DFT results

rhombohedral RbDyS2 (R-3m) by r2SCAN+rVV10 → K0 50 GPa
trigonal Hf2AuZn6 (P-3m1) by r2SCAN → C_abs/V of a small sphere in water (400–700 nm) 18 μm²/μm³, C_abs/V of a small sphere in water (700–1350 nm) 4.8 μm²/μm³
triclinic TiNb2Mo6 (P-1) by r2SCAN → volume 16.1 Å3/atom
trigonal PdSnF6 (P-31c) by r2SCAN → elastic shear modulus 23.3 GPa, Young's modulus E 58.8 GPa, Poisson's coefficient ν 0.26, mass per unit volume 5.12 g cm⁻³, B 40.3 GPa, universal anisotropy index A^U 1.6
monoclinic osmium disilicide (C2/m) by r2SCAN → colour parameter L* 71, CIELAB a* 0.00, b* coordinate in CIELAB colour space -4, C* 4
triclinic C24H32I6N4Pb (P-1) by r2SCAN+rVV10 → ΔEf -0.16 eV per atom
KSrF3 (Pnma) by r2SCAN → hole eff. mass (b direction) 12 m0, m*h,a 29 m0, effective hole mass along the crystallographic c axis 37 m0
hexagonal MnPdAs (P-62m) by r2SCAN → real permittivity ε′ at 633 nm 0.03, imaginary relative permittivity (2nk) at 633 nm 17
Fr4Sb2Se5 (Cm) by r2SCAN+rVV10 → calculated minimum vertical gap between the valence and conduction bands 2.22 eV, calculated SOC-corrected band gap 2.05 eV, calculated lowest direct bandgap including spin-orbit interaction 2.16 eV
La2Ni4AuP3 (P-4m2) by r2SCAN → total DOS at the Fermi energy calculated with SOC 0.51 per eV per atom
Sc10RuZn3 (P63/mmc) by r2SCAN → Zn NQCC (absolute value) 7.95 MHz, highest NQR transition frequency for Zn 2.32 MHz
rhombohedral Mn2Fe3Nb(PO4)6 (R3) by HSE06 → calculated minimum vertical gap between the valence and conduction bands 3.42 eV